{"compound": "ZnInGaO4", "space_group": "No. 160", "system": "phosphorus at the oxygen position, ordered model, O site with 3 Ga and 1 Zn neighbors, q = -1, defect density 1e20 cm⁻³, without phonon-carrier scattering, isotropic average", "method": "r2SCAN + T-matrix and Boltzmann transport", "remark": "this method missed its lab check on dopants that give free carriers; the defect's scattering is probably a little low; the real, disordered material conducts heat much less well", "κph at room temperature for a 20 nm phonon-boundary scattering length [W m-1 K-1]": 4.58, "κph at room temperature for a 100 nm phonon-boundary scattering length [W m-1 K-1]": 7.16, "κph at room temperature for a 1000 nm phonon-boundary scattering length [W m-1 K-1]": 11.4}
{"compound": "gas-phase reaction SnH3I → SnH2 + HI", "method": "CCSD(T)//PBE0-D3(BJ)", "remark": "not checked against measurements", "298 K reaction enthalpy [kJ/mol]": 174.7}
{"compound": "amorphous Ga2O3 (a-Ga2O3)", "system": "O atom (bonded to 3 Ga; 3.61 Å from the defect) at an O vacancy holding one H (charge -1; as H on metal; the missing O was bonded to 3 Ga; nearest metals Ga at 1.3 Å, Ga at 1.8 Å, Ga at 2.5 Å, Ga at 3.0 Å and Ga at 3.1 Å)", "method": "r2SCAN meta-GGA", "remark": "not checked against measurements; a learned potential made the glass; metals trap two of the electrons, and in HSE06 such forms are almost never as stable as charge +1; without the cell's charged background, about 0.2 eV higher per unit of positive charge; with the core hole its sign may differ", "initial-state O 1s core-level binding energy shift relative to the O average in the defect-free film [eV]": 0.35, "O 1s binding energy shift in the initial-state approximation, relative to the same atom without the defect [eV]": -0.03}
{"compound": "Cl-passivated Si(100)-2×1 with each dimer atom bonded to one Cl", "system": "reaction Ge2H6 → GeH2(GeH3)* + H* (opening one of the surface's Si-Si bonds), cell footprint 1.18 nm²", "method": "r2SCAN+rVV10", "dTS(Ge–Si) of the bond formed in the reaction [angstrom]": 2.70, "dTS(H–Si) of the bond formed in the reaction [angstrom]": 2.05, "dTS(Ge–H) of the bond cleaved in the reaction [angstrom]": 1.89, "transition-state distance of the cleaved Si-Si bond [angstrom]": 2.82, "lower bound on the imaginary frequency of the transition state [1/cm]": 828}
{"compound": "aqueous conversion of [Cu(C5H7O2)(H2O)] (distorted T-shaped, singlet, ligand bound by 2 carbonyl O) to [Cu(C5H7O2)(H2O)2] (tetrahedral, singlet, ligand bound by 2 carbonyl O)", "system": "balanced by liquid water; ligand, in any protonation state: acetylacetonate", "method": "r2SCAN-D4/SMD//B3LYP-D4 with no outer waters", "remark": "not checked against measurements", "ΔG° at 25 °C [kJ/mol]": 11.0}
{"compound": "Ruddlesden-Popper form of Sr4Ti3O10", "system": "(001) film at 0% biaxial strain, space group Cmce", "method": "r2SCAN+rVV10", "remark": "not checked against measurements; its symmetry isn't settled", "ΔE_strain relative to the unstrained structure [meV per formula unit]": 0.0, "½(σ11 + σ22) in the film plane (positive when tensile) [GPa]": 0.0}
{"compound": "splitting of chemisorbed CH3CH(CH3)NCCH2 into adsorbed CH3C(CH3)NCCH2 and a hydrogen adatom on Si-terminated CoSi2(111)", "method": "r2SCAN+rVV10//rev-vdW-DF2", "remark": "the same calculation in rev-vdW-DF2 missed its lab check", "activation barrier relative to the adsorbed reactant [eV]": 1.28, "transition-state level on the energy profile, with the gas-phase reactant as zero [eV]": -1.56}
{"compound": "densified glassy SiO2", "system": "one Cl2 molecule, transition-state structure in the ring of 9 Si and 9 O forming one cell's limiting constriction, whose centre lies 1.96 Å from the nearest atom of the undistorted network, shortest contact 2.59 Å from guest Cl to host O", "method": "r2SCAN+rVV10", "remark": "the glass is a bond-switching model; for the intact gas, which may also react with the glass", "highest harmonic vibrational wavenumber of the guest in the rigid glass [1/cm]": 560, "2nd highest harmonic frequency of the guest (host atoms fixed) [1/cm]": 270, "harmonic vibrational frequency of the guest's 3rd highest mode with the glass atoms frozen [1/cm]": 230, "ω_harm of the guest (4th highest mode, fixed host) [1/cm]": 170, "ω_harm of the guest (5th highest mode, fixed host) [1/cm]": 150}